AM05 run on Hf2NbPd9 [P4/mmm] finished: near-Fermi-level density of states (DOS, window half-width ≈ 0.4 eV) = 0.766 states/eV per atom
GGA-PBEsol run on Sc2RhPd [Immm] finished: near-Fermi-level density of states (DOS, window half-width ≈ 0.4 eV) = 0.611 states/eV per atom, Hill-averaged shear modulus GH = 35.32 GPa, isotropic Young's modulus in the Voigt–Reuss–Hill (VRH) scheme = 97.63 GPa, VRH Poisson's ratio = 0.382, vL (polycrystal) = 5.001 km s⁻¹, transverse sound velocity vt of the polycrystalline aggregate = 2.185 km s⁻¹
r²SCAN run on rhombohedral Al4Pt3Rh [R3], neutral missing Al atom (v_Al) (next to 6 Al, 6 Pt and 1 Rh), 32-atom supercell finished: near-Fermi-level density of states (DOS, window half-width ≈ 0.4 eV) = 0.404 states/eV per atom
GGA-PBEsol run on Ba2Zn4In3Sn [P-4m2], Au substituting for Zn (site 2 of 3), 1 in 16 finished: near-Fermi-level density of states (DOS, window half-width ≈ 0.4 eV) = 0.420 states/eV per atom
r2SCAN+rVV10 run on tetragonal GaRhTa4 [I422] finished: near-Fermi-level density of states (DOS, window half-width ≈ 0.4 eV) = 0.832 states/eV per atom
PBEsol+SOC run on MgCoPd6 [P4/mmm], Ni substituting for Pd (next to 4 Mg and 8 Pd), 1 in 24 finished: near-Fermi-level density of states (DOS, window half-width ≈ 0.4 eV) = 1.127 states/eV per atom, total spin magnetic moment of the cell = 13.35 μ_B, maximum atom-resolved spin moment = 2.014 μ_B, maximum on-site orbital magnetic moment (absolute value) = 0.095 μ_B
HSEsol run on orthorhombic Mo6Ta5Hf [Immm] finished: near-Fermi-level density of states (DOS, window half-width ≈ 0.4 eV) = 0.780 states/eV per atom
optB88-vdW run on tetragonal Mo4VSi10 [I4/mmm] finished: near-Fermi-level density of states (DOS, window half-width ≈ 0.4 eV) = 0.210 states/eV per atom